Simulation summary

LDA predicts that ordered AlP0.5Sb0.5 [Pmc2_1] (at 2 GPa) has a volume of 23.6 Å³/atom. AM05 gives SnPb4Se2Te3 [R3m] (remark: doubtful) a mean electron mass of 0.12 m_e. PET-OMat-S (machine-learned potential) gives Hg3SnS2Te2 [P3m1] (at 6 GPa) (remark: without LO-TO splitting) a top optical phonon of 271 cm-1. PBEsol gives WV2C3 [Amm2] (remark: without LO-TO splitting) a top optical phonon of 635 cm-1.